IrPTe (space group Pmn21, orthorhombic)
functional: SOGGA
lowest optical-branch frequency at the BZ center (negative for an imaginary mode): 101.0 cm⁻¹

Pd3Ag (space group Pm-3m), (111) surface, 9.0 Å film
functional: r2SCAN
density of states N(E) averaged over approximately EF ± 0.2 eV: 1.148 states/eV per atom

Rb2FeI4 (space group P21, monoclinic), neutral vacancy on the I sublattice (site 1 of 4), 28 atoms per supercell
functional: HSE06
computed electronic gap between occupied and empty levels: 0.518 eV
total spin moment per cell: 15 μ_B
largest local spin magnetic moment μ_spin: 3.582 μ_B

VMoF6(10-10) (space group R-3, rhombohedral), t_film = 4.5 Å
functional: PBEsol
largest local spin magnetic moment μ_spin: 1.952 μ_B

YRh2Ga2(100) (space group P4/nmm, tetragonal), t_film = 8.4 Å
functional: PET-OMAD-S (machine-learned potential)
surface energy σ: 1.37 J m-2

Pd2Si (space group P31m, trigonal), Sb atom occupying a Si lattice site (site 2 of 2), substituted fraction x = 1/9
functional: PBEsol
density of states N(E) averaged over approximately EF ± 0.4 eV: 0.188 states/eV per atom

Sc2HfIn3(110) (space group P4/mmm, tetragonal), t_film = 6.7 Å
functional: HSE06
WF: 3.94 eV

WB (space group C2/c), In substituting for W, 1 in 14
functional: r2SCAN
substitutional energy: 4.01 eV

Ti3WAl2C2 (space group P3m1, trigonal)
functional: PBEsol
lowest optical-branch frequency at the BZ center (negative for an imaginary mode): 86.74 cm⁻¹

BaB2SnO6 (space group R-3, rhombohedral)
functional: PBEsol
computed widest band gap in the vicinity of the Fermi level: 3.804 eV
computed electronic gap between occupied and empty levels: 3.804 eV

Hf5Se8 (space group C2/m)
functional: OFR2
remark: doubtful: it includes the strain energy of another functional's geometry
formation enthalpy: -1.39 eV atom⁻¹

Cs4Pd2Te3Se (space group Pm, monoclinic)
functional: r2SCAN+D3(BJ)
formation enthalpy: -0.99 eV atom⁻¹

KGdPdO3(100) (space group C2/m, monoclinic), t_film = 6.3 Å
functional: HSEsol
largest local spin magnetic moment μ_spin: 6.930 μ_B

BiF3(001) (space group Cmcm, orthorhombic), t_film = 10.9 Å
functional: HSE06
computed Eg: 6.22 eV

LuSeH (space group P-6m2, hexagonal)
functional: PET-OMAD-S (machine-learned potential)
cell volume per atom: 15.0 Å³ per atom

Ti10SiGe (space group C2/m, monoclinic)
functional: PBEsol
computed Eg: 0.00 eV